With GGA-PBEsol, we obtain for Cs₄Au₂AsP (Amm2) an average electron effective mass of 0.38 m₀. With mBEEF, we obtain for CoAsO₄ (P2/m) an average electron effective mass of 1.10 m₀. Calculations on WSe2 (P-6m2) with AK13 (remark: doubtful) yield an average electron effective mass of 0.51 m₀. With r²SCAN, we obtain for Na₂MgSnS₄ (I-42m) an average electron effective mass of 0.35 m₀.